First-principles data

Within DFT (PBEsol), the (10-11) face of iron(III) oxide (Fe2O3) (R-3c) (slab thickness = 7.8 Å) is found to have a mean nearest-neighbor separation of 1.829 angstrom, a film thickness measured between the outermost atomic centers of 7.436 angstrom and a shortest nearest-neighbor distance of 1.762 angstrom.
The (001) face of zirconium aluminum nitride Zr2AlN3 (I4/mmm) (slab thickness = 20.0 Å) was studied in revPBE, where its DOS near EF (about ±0.2 eV) equals 0.268 states/eV per atom.
The (010) face of GaCuSSe (Cc) (slab thickness = 3.8 Å) was studied in DFT (PBEsol), where its mean nearest-neighbor separation equals 2.241 angstrom, its film thickness measured between the outermost atomic centers equals 2.535 angstrom and its shortest nearest-neighbor distance equals 2.190 angstrom.
Within r2SCAN+D3(BJ)-ATM, the (11-20) face of ZnHg2S2Se (P3m1) (slab thickness = 8.3 Å) is found to have a conduction band minimum below the vacuum level of 4.64 eV.
A Bi(Mo) center in MoNbS2Se2 (P-6m2) (on 1 of 4 sublattice sites) was studied in GFN1-xTB (tight binding) (remark: doubtful: it relaxed to a cell whose proportions differ from the given one's by over 8%), where its DOS near EF (about ±0.4 eV) equals 0.748 states/eV per atom.
GeCSi10 (P1) was studied in r2SCAN meta-GGA, where its unit-cell parameter a equals 3.753 angstrom, its b equals 7.491 angstrom and its c-axis lattice parameter equals 8.367 angstrom.
The (10-10) surface of Ni6AuCu2Sn3 (P-3m1) (3.6 Å film) was studied in DFT (PBE) (remark: doubtful: it includes the strain energy of another functional's geometry), where its specific surface energy equals 1.30 J/m2.
A F(i)^{0} center in ordered Cd0.5Zn0.5O (P-4m2) (pure-element reservoirs, 32-atom supercell) was studied in SCAN (remark: doubtful: it includes the strain energy of another functional's geometry), where its formation enthalpy equals -0.66 eV.